Task: estimate the r2SCAN result for antifluorite Li2S (Fm-3m).
Answer: crystal density 1.66 g/cm³, energy above the lowest-energy combination of other phases -789 meV per atom and atomization energy per atom 3.55 eV atom⁻¹
As measured, Li2S (Fm-3m) has a density of 1.66 g/cm³ and a cohesive energy of 250.8 kcal/mol, or 3.625 eV per atom (antifluorite).

Task: estimate the r2SCAN result for O₉Te₄ (No. 148).
Answer: shear modulus 25 GPa and modulus of elasticity 63 GPa

Q: What does r2SCAN give for the (110) surface of LaMn2GeN (Cmcm)?
A: The specific surface energy is 1.5 J m-2.

Task: estimate the HSE06 result for ZrAsTe (Immm).
Answer: calculated VBM–CBM gap 0.0 eV

Task: estimate the r2SCAN result for In₃OY₆ (No. 36).
Answer: enthalpy of formation -1.0 eV atom⁻¹

Q: What does r2SCAN+rVV10 give for Cu₂S₃Si (No. 36)?
A: The mean atomic volume is 17 Å³/atom.

Q: What does r2SCAN give for InRuY₃ (No. 221)?
A: The shear modulus is 30 GPa and the modulus of elasticity is 77 GPa.

Task: estimate the r2SCAN+rVV10 result for Sb(AsF6)(OH)Cl3 (Pnma).
Answer: magnetization M 0.0 Bohr magnetons per atom